Computed values

S4SnW in P-4m2, No. 115 / PET-OMat-S (machine-learned potential) / single-crystal elastic constant C44: 32.09 GPa / isotropic Poisson ratio (VRH): 0.271 / longitudinal acoustic velocity (polycrystalline average): 4.116 km/s / polycrystalline transverse sound velocity: 2.308 km/s / elastic-constant Debye temperature T_D: 275.7 K
Ag2Co3Ti2 in R3m, No. 160 / SevenNet-l3i5 (machine-learned potential) / single-crystal elastic constant C44: 28.15 GPa / isotropic Poisson ratio (VRH): 0.388 / longitudinal acoustic velocity (polycrystalline average): 4.312 km/s / polycrystalline transverse sound velocity: 1.844 km/s / elastic-constant Debye temperature T_D: 253.7 K
Al2B2CrNb3 in P3m1, No. 156 / PET-OMat-S (machine-learned potential) / single-crystal elastic constant C44: 127.8 GPa / isotropic Poisson ratio (VRH): 0.234 / longitudinal acoustic velocity (polycrystalline average): 6.832 km/s / polycrystalline transverse sound velocity: 4.025 km/s / elastic-constant Debye temperature T_D: 544.4 K
Mn4CoPd15 in P4/mmm / MACE-MPA-0 (machine-learned potential) / single-crystal elastic constant C44: 84.25 GPa / isotropic Poisson ratio (VRH): 0.322 / longitudinal acoustic velocity (polycrystalline average): 4.661 km/s / polycrystalline transverse sound velocity: 2.390 km/s / elastic-constant Debye temperature T_D: 321.3 K
Ru3Ta8Zn in P4/mmm, No. 123 / MACE-MPA-0 (machine-learned potential) / single-crystal elastic constant C44: 87.92 GPa / isotropic Poisson ratio (VRH): 0.380
Fe2In3Mn in P4/mmm, No. 123 / PET-OMat-S (machine-learned potential) (remark: not the ground state) / single-crystal elastic constant C44: 45.26 GPa / isotropic Poisson ratio (VRH): 0.335 / longitudinal acoustic velocity (polycrystalline average): 3.623 km/s / polycrystalline transverse sound velocity: 1.805 km/s / elastic-constant Debye temperature T_D: 235.1 K
CuInO6Sn2 in R3, No. 146 / MACE-MPA-0 (machine-learned potential) / single-crystal elastic constant C44: 34.38 GPa / isotropic Poisson ratio (VRH): 0.321 / longitudinal acoustic velocity (polycrystalline average): 5.120 km/s / polycrystalline transverse sound velocity: 2.627 km/s / elastic-constant Debye temperature T_D: 374.6 K
CClP in I4mm, No. 107, at 1.5 GPa / HSE06+D3 / single-crystal elastic constant C44: -2.80 GPa
Ag3TiF7 in R3m / PET-MAD-S 1.6 (machine-learned potential) / single-crystal elastic constant C44: 17.59 GPa / isotropic Poisson ratio (VRH): 0.375 / longitudinal acoustic velocity (polycrystalline average): 3.942 km/s / polycrystalline transverse sound velocity: 1.764 km/s / elastic-constant Debye temperature T_D: 251.0 K
Ba2Ga7Sn in P-4m2 / PET-OMat-S (machine-learned potential) / single-crystal elastic constant C44: 30.64 GPa / isotropic Poisson ratio (VRH): 0.293 / longitudinal acoustic velocity (polycrystalline average): 3.401 km/s / polycrystalline transverse sound velocity: 1.842 km/s / elastic-constant Debye temperature T_D: 210.7 K
CoFe6MnPt2 in P4mm, No. 99 / SevenNet-0 (machine-learned potential) / single-crystal elastic constant C44: 115.0 GPa / isotropic Poisson ratio (VRH): 0.312 / longitudinal acoustic velocity (polycrystalline average): 4.560 km/s / polycrystalline transverse sound velocity: 2.383 km/s / elastic-constant Debye temperature T_D: 343.2 K
PuCo3C in Pm-3m / DFT (PBEsol) / single-crystal elastic constant C44: 6.15 GPa / maximum local spin moment: 4.287 Bohr magnetons / isotropic Poisson ratio (VRH): 0.462
Al4As3GaN2 in I-4m2, No. 119 / DFT (r2SCAN) / single-crystal elastic constant C44: 75.05 GPa / isotropic Poisson ratio (VRH): 0.266 / Vickers hardness predicted by an empirical model: 8.862 GPa / longitudinal acoustic velocity (polycrystalline average): 6.587 km/s / polycrystalline transverse sound velocity: 3.719 km/s / elastic-constant Debye temperature T_D: 480.5 K
In2LiZn in R-3m, No. 166 / PET-MAD-S 1.6 (machine-learned potential) / single-crystal elastic constant C44: 15.38 GPa / isotropic Poisson ratio (VRH): 0.384 / longitudinal acoustic velocity (polycrystalline average): 2.994 km/s / polycrystalline transverse sound velocity: 1.300 km/s / elastic-constant Debye temperature T_D: 159.8 K
Hg2S3Se3Zn4 in P3m1, No. 156 / Stillinger-Weber (force field) / single-crystal elastic constant C44: 25.30 GPa / isotropic Poisson ratio (VRH): 0.330 / longitudinal acoustic velocity (polycrystalline average): 4.302 km/s / polycrystalline transverse sound velocity: 2.168 km/s / elastic-constant Debye temperature T_D: 254.4 K
MoNiV2 in P4/mmm, No. 123 / PET-OMat-S (machine-learned potential) / single-crystal elastic constant C44: 77.69 GPa / isotropic Poisson ratio (VRH): 0.333 / longitudinal acoustic velocity (polycrystalline average): 6.086 km/s / polycrystalline transverse sound velocity: 3.044 km/s / elastic-constant Debye temperature T_D: 428.4 K